DFT results

When Na3Ba3Sb2Bi (P-62m) is calculated with HSE06, the E_form is -0.98 eV atom⁻¹.

When TiPt5P (P4/mmm) is calculated with OFR2, the E_form is -0.69 eV atom⁻¹.